First-principles data

* a-HfO2 with 6.7 F/nm², ligand transfer F* + BBr3 → Br* + BFBr2, which hands Br to a top Hf atom (originally bonded to 5 F and 1 O), 1.19 nm² cell: rev-vdW-DF2//r2SCAN+rVV10 (remark: r2SCAN+rVV10 missed its lab check on barriers; a more strongly bound state lies off this path; no saddle was found; one patch of a glass that a learned potential made; the surface is metastable, as it has a lower form) overall barrier including desorption (largest rise from any state to a later one) 0.64 eV
* Ta(110) at a terrace loading of 0.8 Br/nm², etch step *Ta + *Br → TaBr(g) (the Ta is an adatom, and takes Br from the terrace), 1.23 nm² cell: RPBE//r2SCAN+rVV10 (remark: not checked against measurements; a higher saddle may lie on the way; the open-shell product is less sure) overall barrier including desorption (largest rise from any state to a later one) 6.07 eV
* inward diffusion of P at the Pt(111) surface, 2.1 P atoms/nm², from its most stable site on the surface to that up to 2.15 Å deep: RPBE on rescaled rev-vdW-DF2 geometries (remark: not checked against measurements; the highest saddle may be that of a move along the surface) overall activation energy (no ZPE) 1.29 eV
* bare (1-102) surface of α-Al2O3, etch step (*F)2(*O)(*OH)2AlF → the surface without it + AlF3(g) (AlF3 leaving; once the site has reacted with 3 HF), 1.22 nm² cell: RPBE//r2SCAN+rVV10 (remark: not checked against measurements; it's only for a move to another site; other bonds change too; the saddle may be that of another motion) overall energy barrier (largest increase from any state to a subsequent one, including desorption) 2.78 eV
* inward diffusion of C at the Al-terminated NiAl(100) surface, 1.5 C atoms/nm², from its most stable site on the surface to that up to 2.15 Å deep: rev-vdW-DF2 (remark: not checked against measurements; the saddle leads to a state with a displaced host atom) overall activation energy (no ZPE) 2.04 eV, zero-point energy (ZPE) contribution to the activation barrier -0.03 eV, frequency prefactor evaluated at 300 °C 8.8e+12 s⁻¹
* outward diffusion of carbon at the ε-TaN(10-11) surface with N termination, 1.2 C atoms/nm², from its most stable site up to 2.15 Å deep to that on the surface: r2SCAN+rVV10 on rescaled rev-vdW-DF2 geometries (remark: not checked against measurements; a host atom moved far off its site; metastable, as a structure with a displaced host atom lies lower) overall activation energy (no ZPE) 1.30 eV
* β-ZrF4 (100) facet, ligand transfer F* + Al(CH3)2(OCH3) → OCH3* + AlF(CH3)2, which hands OCH3 to a top Zr atom (originally bonded to 6 F), 1.54 nm² cell: rev-vdW-DF2//r2SCAN+rVV10 (remark: r2SCAN+rVV10 missed its lab check on barriers; a higher saddle may lie on the way; a lower path may exist; a more strongly bound state lies off this path) overall barrier including desorption (largest rise from any state to a later one) 1.45 eV
* O in-diffusion at Si-terminated NbSi2(10-12), the most weakly bound atom of an adsorbed layer of 9.8 O atoms/nm² (10 per cell), with the others left on the surface, from its most stable site on the surface to that up to 2.15 Å deep: BEEF-vdW on rescaled rev-vdW-DF2 geometries (remark: not checked against measurements; the layer reconstructs the surface, and other reconstructions may be lower; metastable, as a structure with one of the layer's atoms under the surface lies lower; the saddle leads to a state with another adatom moved) overall activation energy (no ZPE) 2.13 eV